Computed values

[optB86b-vdW] 4-layer GaSe in the AbbA-BccB-AbbA-BaaB stacking order, stacking listed bottom to top, anions in uppercase (remark: not checked against measurements): absolute VBM position (referenced to the vacuum above) = -5.390 eV, conduction band minimum relative to the top vacuum level = -4.279 eV
[HSE06 on r2SCAN+rVV10 geometries] Ga2SeTe (GaSe structure) bilayer, AbbA BaaB, layers ordered Se-Ga-Ga-Te then Te-Ga-Ga-Se going up, stacking listed bottom to top, anions in uppercase (remark: not checked against measurements): vacuum-aligned VBM (upper-side vacuum as zero, at 0.19 of the Γ-to-K path) = -5.847 eV, contribution of layer 1 from the bottom to the valence band maximum = 50 %, contribution of layer 2 from the bottom to the valence band maximum = 50 %, zone-center conduction-band minimum (CBM) measured from the upper-surface vacuum level = -3.966 eV, layer-projected weight of the conduction band minimum (CBM) on layer 1 from the bottom = 50 %, layer-projected weight of the conduction band minimum (CBM) on layer 2 from the bottom = 50 %
[HSE06 on r2SCAN+rVV10 geometries] bilayer of H-MoSTe (S-Mo-Te from the bottom) in AbA BcB stacking, stacking listed bottom to top, anions in uppercase (remark: not checked against measurements; rough, as the gap is nearly or fully closed): valence band maximum at the Γ point with respect to the top-surface vacuum level = -3.383 eV, contribution of layer 1 from the bottom to the valence band maximum = 98 %, contribution of layer 2 from the bottom to the valence band maximum = 2 %, E_CBM(K) − E_vac (top side) = -3.235 eV, layer-projected weight of the conduction band minimum (CBM) on layer 1 from the bottom = 0.00 %, layer-projected weight of the conduction band minimum (CBM) on layer 2 from the bottom = 100 %
[optB86b-vdW] bilayer of GaSe-type Ga2SSe (S-Ga-Ga-Se from the bottom) on GaS in AbbA BccB stacking, site order bottom to top, uppercase = anion, coherently strained layers (remark: not checked against measurements): absolute VBM position (referenced to the vacuum above) = -5.817 eV, conduction band minimum relative to the top vacuum level = -3.888 eV